DFT results

When an O atom (bonded to 3 Si at 1.76 to 1.86 Å; 3.6 Å from the defect's centre; 3.5 Å into the amorphous SiO2 from the interface) at an O vacancy (charge +2; 2.0 Å into the amorphous SiO2 from the interface) in a stack of SiO2/4H-SiC(11-20) interface is calculated with HSE06 ΔSCF (remark: atoms' shifts narrowly missed their lab check; one small model of the interface; atoms move off their sites), the O 1s core-level shift relative to the same atom in the defect-free structure is 2.97 eV.
When the aqueous equilibrium [Cu(H2O)6]²⁺ + C6H18N4 ⇌ [Cu(C6H18N4)(H2O)]²⁺ + 5 H2O (ligand, in any protonation state: triethylenetetramine) is calculated with r2SCAN-D4/SMD//B3LYP-D4 with no outer waters (remark: the same calculation in ωB97M-V/SMD missed its lab check; the method's mean absolute error on like measurements is 10.1 log units), the log10 of the stability constant at 25 °C is 39.4.
When the aqueous oxidation of the Ge-Ge bond of GeH2(OH)-GeH3 (a cluster model of germanium) by H2O2 with HF (3 further explicit waters, etchant at 1 mol/L, its parts already together, multistep oxidation) is calculated with ωB97M-V/C-PCM//B3LYP-D4 (remark: this method missed its lab check; the change with temperature is unreliable; probably too high, as this functional overestimates saddles with a long O-O bond; ωB97M-V's barriers for Ge and SiGe are far above those from measured etch rates), the log10 of the per-bond transition state theory rate in s⁻¹ at 80 °C with 1 M preformed etchant complex is -6.6.
We ran HSE06 on Fe_{i} in CuAu-ordered GaAlAs2 (an ordered alloy) and found that its dNN(Fe–As) at q = +2 is 2.46 Å and its dNN(Fe–Ga) at q = +1 is 2.55 Å.
When Zn2SnO4 (P4122) with 12.5% of the Zn sites occupied by In (3.1×10²¹ cm⁻³) (periodic array of neutral dopants, site beside 4 O, at the undoped r2SCAN lattice, site symmetry 2, no spin-orbit coupling) is calculated with HSE06 on r2SCAN geometries (remark: not checked against measurements; another form is close in energy, and other methods may prefer it), the penetration of the Fermi level into the conduction band of the impurity-free host with as many electrons in a uniform positive background is 2.056 eV.
We ran HISS on nitrogen on the oxygen site near the interface of a-Al2O3 on a-InGaZn4O7 (2.3 Å into the amorphous Al2O3 from interface 1, at a site bonded to 4 Al) (remark: one site in one model; includes a wider rearrangement of the stack; not converged with the cell's size; the same calculation in HSE06 missed its lab check) and found that its effective correlation energy U (negative for negative-U behavior), charge state +4 is 1.64 eV.
We ran harmonic transition-state theory on RPBE//rev-vdW-DF2 on the reaction CH3CH2OH* → CH3CH2O* + H* on Ir(111) precovered with 2.9 CH2CHCH2 per nm² (1.03 nm² cell) (remark: any barrier to entering the layer is left out) and found that its common logarithm of the reaction probability per surface collision from the gas phase at 300 °C, layer blocking not included is -16.7.
When K substituting for W in amorphous WN (mean over sites) is calculated with RPBE on r2SCAN geometries (remark: not checked against measurements; a learned potential made the glass; only 1 site gave a value; sites were chosen for an easy hop of the host's atom), the Eb(solute–V_W), neighbouring pair, positive for attraction is 0.42 eV.
When the band of the symmetric Mo-C stretch of CH2 bonded to C and three Mo (mixed with the skeletal bend at CH2 bonded to C and three Mo; skeletal bend at Mo bonded to C and 10 Mo; one mode per cell) at the reacting site before the step Et* → CH2=CH2* + H* (earlier: Et is adsorbed alone) on bare Mo(110) (1.1 nm² cell) is calculated with rev-vdW-DF2 (remark: such values missed their lab check in r2SCAN+rVV10), the ω_harm is 433 cm^-1.
We ran LAK on r2SCAN geometries on an O atom (bonded to 3 In and 1 Ga; 3.17 Å from the defect) at an O vacancy holding one H (charge +1; as H on metal; the missing O was bonded to 2 In and 2 Ga; nearest metals Ga at 1.6 Å, In at 2.2 Å, In at 2.3 Å, Ga at 2.6 Å and Ga at 3.6 Å) in amorphous In-Ga oxide (In:Ga = 1:1) (remark: such values missed their lab check; a learned potential made the glass) and found that its ¹⁷O quadrupole coupling constant (C_Q) is 1.73 MHz.
We ran RPBE//rev-vdW-DF2 on SiH4(ads) → SiH3(ads) + H(ads) on TiSi2(111) (C54 phase, Si termination, I precoverage 6.6 nm⁻²) (1.36 nm² cell) (remark: not checked against measurements; the surface itself rearranges; an adsorbed state may be short-lived) and found that its ΔEr (each adsorbed species calculated separately) is 0.94 eV.
When an O atom (bonded to 3 In and 1 Ga; to 2 In and 2 Ga without the defect; 3.57 Å from the defect) at an O vacancy (charge +2; the missing O was bonded to 2 In, 1 Ga and 1 Zn; nearest metals In at 1.9 Å, Ga at 2.0 Å, In at 2.6 Å, In at 2.9 Å and Zn at 3.2 Å) in amorphous In-Ga-Zn oxide (In:Ga:Zn = 3:1:2) is calculated with r²SCAN (remark: such values missed their lab check; a learned potential made the glass; includes a lasting rearrangement of the glass), the ¹⁷O quadrupole coupling constant (C_Q) is 2.23 MHz and the electric field gradient asymmetry parameter is 0.52.